When Cs$_{2}$KPdF$_{6}$ (I4/mmm, no. 139) is calculated with r2SCAN meta-GGA, the shear modulus is 17.5 GPa, the Young's modulus is 45.7 GPa, the Poisson ratio is 0.30, the density is 4.56 g/cm³, the hydrostatic bulk modulus is 38.5 GPa and the universal anisotropy index is 0.89.
When NbW2MoB4 (Amm2) is calculated with r2SCAN meta-GGA, the shear modulus is 210 GPa, the Young's modulus is 519 GPa, the Poisson ratio is 0.24, the density is 11.8 g/cm³, the hydrostatic bulk modulus is 328 GPa and the universal anisotropy index is 0.14.
We ran r2SCAN meta-GGA on Ca$_{3}$SbN (Pm$\bar{3}$m, no. 221) and found that its shear modulus is 54.1 GPa, its Young's modulus is 126 GPa, its Poisson ratio is 0.17, its density is 3.73 g/cm³, its hydrostatic bulk modulus is 62.7 GPa and its universal anisotropy index is 0.00.
We ran r2SCAN meta-GGA on Sr2PdIn3 (P63/mmc) and found that its shear modulus is 29.1 GPa, its Young's modulus is 73.1 GPa, its Poisson ratio is 0.26, its density is 6.64 g/cm³, its hydrostatic bulk modulus is 50.4 GPa and its universal anisotropy index is 0.04.
When Y3Mg4Pd4 (Immm) is calculated with r2SCAN meta-GGA, the shear modulus is 19.4 GPa, the Young's modulus is 53.6 GPa, the Poisson ratio is 0.38, the density is 5.65 g/cm³, the hydrostatic bulk modulus is 74.5 GPa and the universal anisotropy index is 1.5.
When Pd$_{3}$Pt$_{2}$ (I4/mmm, no. 139) is calculated with r2SCAN meta-GGA, the shear modulus is 64.4 GPa, the Young's modulus is 176 GPa, the Poisson ratio is 0.36, the density is 15.6 g/cm³, the hydrostatic bulk modulus is 215 GPa and the universal anisotropy index is 0.80.
When Li$_{4}$ZrF$_{8}$ (Pnma, no. 62) is calculated with r2SCAN meta-GGA, the shear modulus is 40.3 GPa, the Young's modulus is 101 GPa, the Poisson ratio is 0.25, the density is 3.51 g/cm³, the hydrostatic bulk modulus is 67.7 GPa and the universal anisotropy index is 0.10.
We ran r2SCAN meta-GGA on melilite-type Y$_{2}$Be$_{2}$SiO$_{7}$ and found that its shear modulus is 96.9 GPa, its Young's modulus is 245 GPa, its Poisson ratio is 0.26, its density is 4.42 g/cm³, its hydrostatic bulk modulus is 172 GPa and its universal anisotropy index is 0.10. Measurements on it find a density of 4280 kg/m³.
When GdScO$_{3}$ (Imma, no. 74) is calculated with r2SCAN meta-GGA, the shear modulus is 77.5 GPa, the Young's modulus is 201 GPa, the Poisson ratio is 0.30, the density is 6.55 g/cm³, the hydrostatic bulk modulus is 163 GPa and the universal anisotropy index is 0.30. In the lab, GdScO3 (perovskite, Pnma) shows a density of 6.638 g/cm³ (from unit-cell volume).
We ran r²SCAN+rVV10 on C7H20ClO2PSi2 (P-1) and found that its shear modulus is 3.8 GPa, its Young's modulus is 9.8 GPa, its Poisson ratio is 0.30, its density is 1.34 g/cm³, its hydrostatic bulk modulus is 7.5 GPa and its universal anisotropy index is 1.4.
We ran r2SCAN meta-GGA on Ca$_{2}$PtCu$_{3}$Ga$_{4}$ (P$\bar{4}$m2, no. 115) and found that its shear modulus is 33.0 GPa, its Young's modulus is 87.7 GPa, its Poisson ratio is 0.33, its density is 7.01 g/cm³, its hydrostatic bulk modulus is 84.4 GPa and its universal anisotropy index is 0.25.
When ScFeBC (P4/nmm, no. 129) is calculated with r2SCAN meta-GGA, the shear modulus is 104 GPa, the Young's modulus is 258 GPa, the Poisson ratio is 0.24, the density is 4.71 g/cm³, the hydrostatic bulk modulus is 165 GPa and the universal anisotropy index is 0.47.
When Co$_{4}$NiPt$_{4}$ (I4/mmm, no. 139) is calculated with r2SCAN meta-GGA, the shear modulus is 84.8 GPa, the Young's modulus is 227 GPa, the Poisson ratio is 0.34, the density is 15.2 g/cm³, the hydrostatic bulk modulus is 232 GPa and the universal anisotropy index is 1.1.
When Sr$_{2}$IrO$_{5}$ (Pnma, no. 62) is calculated with r2SCAN meta-GGA, the shear modulus is 56.0 GPa, the Young's modulus is 142 GPa, the Poisson ratio is 0.26, the density is 6.87 g/cm³, the hydrostatic bulk modulus is 98.4 GPa and the universal anisotropy index is 0.08.
When Ba$_{2}$ZnGeO (P2$_{1}$/m, no. 11) is calculated with r²SCAN+rVV10, the shear modulus is 26.9 GPa, the Young's modulus is 68.1 GPa, the Poisson ratio is 0.26, the density is 5.52 g/cm³, the hydrostatic bulk modulus is 47.2 GPa and the universal anisotropy index is 0.39.
We ran r2SCAN meta-GGA on Cu$_{5}$Au$_{4}$Zn (C2/m, no. 12) and found that its shear modulus is 36.2 GPa, its Young's modulus is 101 GPa, its Poisson ratio is 0.39, its density is 13.7 g/cm³, its hydrostatic bulk modulus is 154 GPa and its universal anisotropy index is 1.2.
We ran r²SCAN+rVV10 on TlZnInCl$_{4}$ (P2$_{1}$/m, no. 11) and found that its shear modulus is 5.4 GPa, its Young's modulus is 14.8 GPa, its Poisson ratio is 0.36, its density is 4.52 g/cm³, its hydrostatic bulk modulus is 17.9 GPa and its universal anisotropy index is 5.0.
When Ba$_{2}$InZrS$_{5}$ (Cmc2$_{1}$, no. 36) is calculated with r²SCAN+rVV10, the shear modulus is 26.1 GPa, the Young's modulus is 66.0 GPa, the Poisson ratio is 0.26, the density is 4.63 g/cm³, the hydrostatic bulk modulus is 45.6 GPa and the universal anisotropy index is 0.40.
When Hf$_{6}$C$_{5}$O (C2/m, no. 12) is calculated with r2SCAN meta-GGA, the shear modulus is 191 GPa, the Young's modulus is 454 GPa, the Poisson ratio is 0.19, the density is 12.8 g/cm³, the hydrostatic bulk modulus is 242 GPa and the universal anisotropy index is 0.01.
When Ca$_{3}$PdSn$_{3}$ (C2/m, no. 12) is calculated with r2SCAN meta-GGA, the shear modulus is 29.2 GPa, the Young's modulus is 73.8 GPa, the Poisson ratio is 0.26, the density is 5.11 g/cm³, the hydrostatic bulk modulus is 51.9 GPa and the universal anisotropy index is 0.17.
We ran r2SCAN meta-GGA on Fe2SbSe3 (Pm) and found that its shear modulus is 36.4 GPa, its Young's modulus is 88.3 GPa, its Poisson ratio is 0.21, its density is 6.42 g/cm³, its hydrostatic bulk modulus is 49.5 GPa and its universal anisotropy index is 0.50.
We ran r²SCAN+U on GdTi$_{2}$O$_{5}$ (Pbam, no. 55) and found that its shear modulus is 70.6 GPa, its Young's modulus is 184 GPa, its Poisson ratio is 0.31, its density is 5.77 g/cm³, its hydrostatic bulk modulus is 154 GPa and its universal anisotropy index is 0.50.
We ran r2SCAN meta-GGA on MgPt$_{4}$Zn$_{2}$Ge (P4/mmm, no. 123) and found that its shear modulus is 63.9 GPa, its Young's modulus is 171 GPa, its Poisson ratio is 0.34, its density is 14.2 g/cm³, its hydrostatic bulk modulus is 178 GPa and its universal anisotropy index is 0.46.
We ran r2SCAN meta-GGA on Mn$_{3}$Co (I4/mmm, no. 139) and found that its shear modulus is 75.6 GPa, its Young's modulus is 183 GPa, its Poisson ratio is 0.21, its density is 7.16 g/cm³, its hydrostatic bulk modulus is 105 GPa and its universal anisotropy index is 1.3.
When NiSi(BO$_{3}$)$_{2}$ (R$\bar{3}$, no. 148) is calculated with r²SCAN+U, the shear modulus is 126 GPa, the Young's modulus is 314 GPa, the Poisson ratio is 0.25, the density is 4.20 g/cm³, the hydrostatic bulk modulus is 197 GPa and the universal anisotropy index is 0.96.
When Sr2Al7Si (P-4m2) is calculated with r2SCAN meta-GGA, the shear modulus is 32.4 GPa, the Young's modulus is 82.1 GPa, the Poisson ratio is 0.27, the density is 2.96 g/cm³, the hydrostatic bulk modulus is 58.0 GPa and the universal anisotropy index is 0.27.
We ran r²SCAN+rVV10 on CaSn$_{4}$Te$_{5}$ (I4/mmm, no. 139) and found that its shear modulus is 28.3 GPa, its Young's modulus is 70.2 GPa, its Poisson ratio is 0.24, its density is 6.00 g/cm³, its hydrostatic bulk modulus is 45.3 GPa and its universal anisotropy index is 2.5.
We ran r2SCAN meta-GGA on CaPdP$_{2}$O$_{7}$ (Imma, no. 74) and found that its shear modulus is 39.3 GPa, its Young's modulus is 101 GPa, its Poisson ratio is 0.29, its density is 3.85 g/cm³, its hydrostatic bulk modulus is 75.6 GPa and its universal anisotropy index is 0.88.
When Ba$_{3}$Ir$_{4}$Sn$_{4}$ (I$\bar{4}$3m, no. 217) is calculated with r2SCAN meta-GGA, the shear modulus is 42.1 GPa, the Young's modulus is 110 GPa, the Poisson ratio is 0.30, the density is 9.80 g/cm³, the hydrostatic bulk modulus is 92.9 GPa and the universal anisotropy index is 0.00.
When NbVMo$_{4}$ (P4/mmm, no. 123) is calculated with r2SCAN meta-GGA, the shear modulus is 101 GPa, the Young's modulus is 266 GPa, the Poisson ratio is 0.32, the density is 9.38 g/cm³, the hydrostatic bulk modulus is 243 GPa and the universal anisotropy index is 0.47.
We ran r²SCAN+rVV10 on Nb2IrS6 (C2/m) and found that its shear modulus is 26.7 GPa, its Young's modulus is 67.0 GPa, its Poisson ratio is 0.26, its density is 5.38 g/cm³, its hydrostatic bulk modulus is 36.3 GPa and its universal anisotropy index is 6.0.
When Fe$_{4}$Pd$_{5}$Au (P4/mmm, no. 123) is calculated with r2SCAN meta-GGA, the shear modulus is 60.2 GPa, the Young's modulus is 162 GPa, the Poisson ratio is 0.35, the density is 11.1 g/cm³, the hydrostatic bulk modulus is 174 GPa and the universal anisotropy index is 0.84.